[GGA-PBEsol] rhombohedral C1 Sc1 Se1 Y1 [R3m, rhombohedral]: volume = 17.7 Å^3/atom